crystal & space group & system & functional & result \\
\hline
HgCd5O6 & C2/m, #12 & (001)-plane biaxial strain: +0.8% & r2SCAN & optical reflectance for 589 nm light 21.73 %; RI at 589 nm 2.642; k at 589 nm 0.488; RI at 193 nm 1.895; k at 193 nm 1.050 \\
GaZnU & P63/mmc, #194 & - & SevenNet-0 (machine-learned potential) & mean atomic volume 18 Å³ per atom \\